According to DFT-r2SCAN, tetragonal ZrSnO4 in I4_1/a (remark: doubtful: the cell and its end members may not have kept one structure) has a ΔE_mix vs. P42/nmc ZrO2 and P42/nmc SnO2 of -20.60 meV atom⁻¹.